DFT results

Rh$_4$Fe (No. 166) by PBEsol (remark: doubtful) → magnetic moment per atom 0.52 μB per atom